DFT results

Q: What does r²SCAN+U give for rhombohedral Cl2Cu3H6NiO6 in R-3m?
A: The energy of formation is -1.04 eV per atom.

Q: What does r²SCAN give for orthorhombic ordered Mg0.5Zn0.5F2 in Pnc2?
A: The elastic constant (C11) is 174 GPa, the elastic constant (C12) is 86.0 GPa, the elastic constant (C13) is 71.9 GPa, the elastic constant (C22) is 135 GPa, the elastic constant (C23) is 88.7 GPa and the elastic constant (C33) is 158 GPa.

Task: estimate the r²SCAN and r²SCAN+rVV10 result for C5H9LuN2O8 in C2221.
Answer: electronic permittivity 2.53, ionic permittivity 3.48, refractive index 1.59, birefringence 0.071, reflectance below the gap 0.052 and electronic polarisability 19.9 Å³ per formula unit

Q: What does r²SCAN give for double perovskite BiO6Sr2Y (at T = 600 K)?
A: The median free path (heat carriers) is 20 nm, the median speed (heat carriers) is 2.9 km/s and the median lifetime (heat carriers) is 5.3 ps.

Task: estimate the r²SCAN+rVV10 result for orthorhombic Br7CaNa5 in Cmcm.
Answer: vibrational free energy (50 K) 21 meV/atom, vibrational free energy (100 K) 15 meV/atom, vibrational free energy (200 K) -12 meV/atom, vibrational free energy (298 K) -50 meV/atom, vibrational free energy (600 K) -211 meV/atom and vibrational free energy (1000 K) -485 meV/atom

Task: estimate the r²SCAN result for ZnPdTeO6 in P-31c (remark: without LO-TO splitting).
Answer: top optical phonon 689 cm⁻¹

Q: What does r²SCAN give for Cu2ZnSiSe3S in Cm?
A: The elastic constant (C11) is 124 GPa, the elastic constant (C12) is 38.8 GPa, the elastic constant (C13) is 61.7 GPa, the elastic constant (C22) is 131 GPa, the elastic constant (C23) is 61.8 GPa and the elastic constant (C33) is 103 GPa.

Q: What does r²SCAN give for triclinic Ga2SSe3Zn in P1 (at T = 600 K)?
A: The frequency below which heat is carried in 100 nm grains (50%) is 50 cm-1 and the frequency below which heat is carried in 100 nm grains (90%) is 85 cm-1.

Task: estimate the r²SCAN result for orthorhombic Ba4PdZn3 in Pmm2.
Answer: superconducting temperature at other mu star (0.10) 2.3 K and superconducting temperature at other mu star (0.16) 1.2 K

Task: estimate the r²SCAN result for trigonal Cu2P2Zr in P-3m1.
Answer: resistivity at 300 K (a) 27 μΩ cm and resistivity at 300 K (c) 16 μΩ cm

Task: estimate the HSE result for electrons in Nd2O2(O2) in C2/m.
Answer: Seebeck coefficient at 300 K (doping 1e+18 per cm³) -537 μV/K, Seebeck coefficient at 300 K (doping 1e+19 per cm³) -340 μV/K, Seebeck coefficient at 300 K (doping 1e+20 per cm³) -157 μV/K and Seebeck coefficient at 300 K (doping 1e+21 per cm³) -53 μV/K

Task: estimate the HSE06 + spin-orbit coupling result for holes in monoclinic S2Se3Sr6Te in C2/m.
Answer: highest power factor over relaxation time (300 K) 4.1 ×10¹⁰ W/(m K² s), highest power factor over relaxation time (600 K) 10 ×10¹⁰ W/(m K² s) and highest power factor over relaxation time (900 K) 16 ×10¹⁰ W/(m K² s)